At the r2SCAN meta-GGA level, Ba2BeN2 [I4/mmm] (ε_[100] = -0.75%, uniaxial) shows a mean atomic volume of 20.4 Å^3/atom.